HSE predicts that orthorhombic AuBiCs2 in Cmcm, #63 has a bulk modulus of 12 GPa. LDA predicts that fluorite calcium fluoride (ε_[111] = +1%, uniaxial) has a calculated band gap of 6.91 eV. As measured, unstrained CaF2 (fluorite, Fm-3m) has a band gap of 12.11 eV (298 K).